cubic Zn₄SO₇ (F4̄3m) | GGA-PBEsol (remark: doubtful: it includes the strain energy of another functional's geometry) | formation energy -0.9 eV/atom
LiF (Fm-3m), +0.8% uniaxial strain along [001] | PET-OMat-S (machine-learned potential) | energy relative to the unstrained cell 0.128 meV/atom | uniaxial stress, positive in tension 0.611 GPa
cubic ordered Ga₀.₂₅Al₀.₇₅N (P4̄3m) | r²SCAN | volume 11 Å³/atom
triclinic Ni₃LiNa₂O₆ (P1̄), under biaxial strain of -4.5% in the (010) plane | GGA-PBE | density of states within about 0.4 eV of the Fermi level 0.331 states/eV per atom | spin polarisation near the Fermi level 94.45 % | largest spin moment on one atom 0.846 μB
Heusler NiCo₂Ge (Fm3̄m) | r²SCAN (remark: doubtful) | volume 11 Å³/atom
RuNiGe2 (Pmn21), at 15 GPa | LDA | computed band gap 0.0 eV
tetragonal ordered Si₂.₅Ge₁.₅C (I4̄m2) | GGA-PBE | formation energy 0.3 eV/atom
monoclinic TaGaBa₄O₈ (C2/m), uniaxial strain ∥ [100]: +3.6% | GGA-PBE (remark: doubtful) | hole mass (harmonic mean over directions) 3.640 m_e